Computed values

Formula  Symmetry  Case  Theory  Remark  Energy of formation [eV/atom]
WRu3Si2  P4/mmm  -  DFT (LDA)  -  -0.49
Ti4ZnGeC2  P-6m2  -  DFT (LDA)  doubtful: it includes the strain energy of another functional's geometry  -0.75
K2HOBr  P21/m  -  DFT-PBEsol  -  -1.57
SrZnGa  Imm2  -  DFT-PBEsol  -  -0.38
VCo5  Cmmm  -  MACE-MPA-0 (machine-learned potential)  -  -0.07
SnPt3S4Se4  P-3m1  -  HSE06+D3(BJ)  doubtful: it includes the strain energy of another functional's geometry  -0.45
SrCa2Zn2  P4/mbm  -  hybrid DFT (HSE06)  -  -0.13
Fe6Pt2PdNi  P4mm  -  MACE-MPA-0 (machine-learned potential)  -  -0.08
Rb2TeCl2Br4  I4/m  -  DFT (r2SCAN)  -  -1.37
Pd8Ga2Ge  Immm  -  DFT (r2SCAN)  -  -0.47
TlAsP2Se6  P2_1  -  MS2  doubtful: it includes the strain energy of another functional's geometry  -0.14
La10N2O4Se7S  Cm  -  DFT (r2SCAN)  -  -2.76
Cs2SrPb2Se4  C2/m  -  BEEF-vdW  doubtful: it includes the strain energy of another functional's geometry  -1.13
Sr2Pd3ZnAlGa3  Cm  -  DFT-PBEsol  -  -0.62
KClF6  R-3  -  hybrid DFT (HSE06)  -  -1.08
Cs2Cu2Cd2SeS3  Cm  -  hybrid DFT (HSE06)  -  -0.86
Ni6TiSi2Ge2  Amm2  -  LAK  doubtful: it includes the strain energy of another functional's geometry  -0.36
Tl2ReBr6  C2/m  sheet, 1 layer  rVV10  not the ground state  -0.73
LaMn2GeSi  I4mm  -  DFT (r2SCAN)  doubtful  -0.60
In2GaTeSe2  P3m1  -  DFT (LDA)  doubtful: it includes the strain energy of another functional's geometry  -0.39
TaNb2Mo3  Cmm2  -  DFT (r2SCAN)  -  -0.07
HBiSe2O6  Cmc21  -  r²SCAN+D3(BJ)  -  -0.98
Sr5NbV3O15  P3m1  -  hybrid DFT (HSE06)  -  -2.89
Sr4CdCuP2As2  Cm  -  SevenNet-0 (machine-learned potential)  -  -0.89
Ge5Se3S3  Cm  -  hybrid DFT (HSE06)  doubtful: it includes the strain energy of another functional's geometry  -0.11
Cu4SiGeS6  P1  -  MACE-MPA-0 (machine-learned potential)  -  -0.39
Sr4Zn2Sb3P  Cm  -  DFT-PBEsol  -  -0.85
BaLaTe2  R-3m  -  MACE-MPA-0 (machine-learned potential)  -  -1.69
Si3C2  Imm2  -  DFT-PBEsol  -  -0.03
W3TeO12  R-3  -  DFT-PBEsol  -  -1.88
Ti3Pd2PtGe2Si  Amm2  -  PET-OMat-S (machine-learned potential)  -  -0.76
MgCd2Te3  Cc  -  DFT-PBEsol  -  -0.52